Calculated properties

According to PBEsol (partly with r2SCAN force constants) + T-matrix and Boltzmann transport, O on C's site in 4H-SiC (P63mc) (4H polytype, hexagonal (h) C site, charge +1, 1 unpaired electron, no free-carrier scattering, averaged over directions) (remark: the same calculation in r2SCAN missed its lab check on dopants that give free carriers; the defect's scattering is probably a little low; leaves out scattering by the defect's spin or reorientation; rough, as it's largely extrapolated to long waves; from a small supercell, whose images affect the defect strongly) has a κ<sub>L</sub> at 300 K with 1 × 10²¹ defects/cm³ of 71.9 W m-1 K-1.
At the HSE06 (partly with r2SCAN force constants) + T-matrix and Boltzmann transport level, H on N's site in beta-Si3N4 (P63/m) (2c (on the threefold axis) N site, charge +2, no free-carrier scattering, 1e20 defects/cm³, averaged over directions) (remark: the same calculation in r2SCAN missed its lab check on dopants that give free carriers; the defect's scattering is probably a little low; this method makes the pure crystal's conductivity far too high; rough, as a distortion around the defect is nearly unstable) shows a lattice thermal conductivity at 300 K with defect scattering from force-constant changes only of 93.3 W m-1 K-1.